Computed values

| Formula | Space group | Theory | Computed largest spacing between adjacent energy levels near the Fermi level [eV] | Computed energy separation between the highest filled and lowest empty states [eV] |
|---|---|---|---|---|
| Sc4InAlN6 | Pm | HSE06 | 1.982 | 1.982 |